Calculated properties

formula; symmetry; method; remark; E_form [eV/atom]
pyrite-type MgSe2; Pa-3; MACE-MPA-0 (machine-learned potential); doubtful: it includes the strain energy of another functional's geometry; -0.82